Calculated properties

monoclinic Zr5NbC5 in C2/m by PET-OMAD-S (machine-learned potential) => Hill-averaged shear modulus GH 122.0 GPa, modulus of elasticity (Hill average) 302.0 GPa, Poisson's ratio νH in the Hill approximation 0.237, polycrystalline longitudinal sound velocity 7.207 km/s, polycrystalline shear wave velocity 4.230 km/s, Debye temperature ΘD from the average sound velocity 586.6 K
C10H4Cl2N4Te4 in P21/c by PET-OMat-S+D3(BJ) (machine-learned potential) (remark: doubtful: it relaxed to a cell whose proportions differ from the given one's by over 8%) => Hill-averaged shear modulus GH 11.62 GPa, modulus of elasticity (Hill average) 27.58 GPa, Poisson's ratio νH in the Hill approximation 0.187
Mo10Si6C in P-31m by PET-OMat-S (machine-learned potential) => Hill-averaged shear modulus GH 108.9 GPa, modulus of elasticity (Hill average) 282.5 GPa, elastic tensor component C11 396.5 GPa, elastic tensor component C12 173.7 GPa, elastic tensor component C13 141.1 GPa, elastic tensor component C33 387.3 GPa
trigonal Ti2Co4Al3 in P-3m1 by SevenNet-l3i5 (machine-learned potential) => Hill-averaged shear modulus GH 33.57 GPa, modulus of elasticity (Hill average) 94.70 GPa, elastic tensor component C11 270.9 GPa, elastic tensor component C12 149.9 GPa, elastic tensor component C13 107.4 GPa, elastic tensor component C33 315.0 GPa
monoclinic CaMg5ZnCu in C2/c by MACE-MPA-0 (machine-learned potential) => Hill-averaged shear modulus GH 15.15 GPa, modulus of elasticity (Hill average) 39.79 GPa, maximum zone-centre phonon frequency ω_max of the modelled cell 258.7 cm-1, E − E(Imm2 ordering) 1.200 meV/atom, Poisson's ratio νH in the Hill approximation 0.313, polycrystalline longitudinal sound velocity 4.568 km/s
orthorhombic La4ZnAg5 in Amm2 by PET-MAD-S 1.6 (machine-learned potential) => Hill-averaged shear modulus GH 16.55 GPa, modulus of elasticity (Hill average) 44.97 GPa, Poisson's ratio νH in the Hill approximation 0.358, polycrystalline longitudinal sound velocity 3.169 km/s, polycrystalline shear wave velocity 1.490 km/s, Debye temperature ΘD from the average sound velocity 168.9 K
hexagonal KCoO2 in P63/mmc by PET-OMat-S (machine-learned potential) => Hill-averaged shear modulus GH 71.37 GPa, modulus of elasticity (Hill average) 179.2 GPa, elastic tensor component C11 240.3 GPa, elastic tensor component C12 64.43 GPa, elastic tensor component C13 58.47 GPa, elastic tensor component C33 254.1 GPa
tetragonal Mn7Pt in P4/mmm by SevenNet-0 (machine-learned potential) (remark: not the ground state) => Hill-averaged shear modulus GH 47.29 GPa, modulus of elasticity (Hill average) 130.1 GPa, elastic tensor component C11 211.3 GPa, elastic tensor component C12 169.7 GPa, elastic tensor component C13 165.2 GPa, elastic tensor component C33 170.8 GPa
rhombohedral RbK4AuAs2 in R-3m by MACE-MPA-0 (machine-learned potential) => Hill-averaged shear modulus GH 5.94 GPa, modulus of elasticity (Hill average) 15.94 GPa, elastic tensor component C11 30.77 GPa, elastic tensor component C12 14.39 GPa, elastic tensor component C13 6.87 GPa, elastic tensor component C33 33.77 GPa
monoclinic C7H4F2Se in P21/m by r2SCAN+D3(BJ) => Hill-averaged shear modulus GH 3.00 GPa, modulus of elasticity (Hill average) 8.05 GPa, Poisson's ratio νH in the Hill approximation 0.342
rhombohedral CaNiCl6 in R-3 by PET-OMAD-S (machine-learned potential) => Hill-averaged shear modulus GH 10.78 GPa, modulus of elasticity (Hill average) 28.91 GPa, elastic tensor component C11 40.08 GPa, elastic tensor component C12 19.89 GPa, elastic tensor component C13 25.31 GPa, elastic tensor component C33 58.75 GPa
orthorhombic VIrCoNi in Pmmm by MACE-MPA-0 (machine-learned potential) => Hill-averaged shear modulus GH 153.8 GPa, modulus of elasticity (Hill average) 386.3 GPa, Poisson's ratio νH in the Hill approximation 0.256, polycrystalline longitudinal sound velocity 6.198 km/s, polycrystalline shear wave velocity 3.551 km/s, Debye temperature ΘD from the average sound velocity 509.1 K
tetragonal Cs2InCl5 in P4/mmm by SevenNet-l3i5 (machine-learned potential) => Hill-averaged shear modulus GH 4.22 GPa, modulus of elasticity (Hill average) 10.92 GPa, elastic tensor component C11 14.53 GPa, elastic tensor component C12 1.38 GPa, elastic tensor component C13 5.51 GPa, elastic tensor component C33 35.06 GPa
rhombohedral Ca2HfBiO6 in R3 by MACE-MPA-0 (machine-learned potential) => Hill-averaged shear modulus GH 58.34 GPa, modulus of elasticity (Hill average) 151.1 GPa, elastic tensor component C11 222.5 GPa, elastic tensor component C12 101.8 GPa, elastic tensor component C13 81.58 GPa, elastic tensor component C33 154.8 GPa
LiCrSe2 in R-3m by GGA-PBEsol => Hill-averaged shear modulus GH 33.14 GPa, modulus of elasticity (Hill average) 82.95 GPa, elastic tensor component C11 122.7 GPa, elastic tensor component C12 34.87 GPa, elastic tensor component C13 31.23 GPa, elastic tensor component C33 75.00 GPa
hexagonal Ti2Rh2GaAl in P-6m2 by MACE-MPA-0 (machine-learned potential) => Hill-averaged shear modulus GH 39.69 GPa, modulus of elasticity (Hill average) 110.1 GPa, elastic tensor component C11 289.2 GPa, elastic tensor component C12 155.8 GPa, elastic tensor component C13 96.97 GPa, elastic tensor component C33 217.2 GPa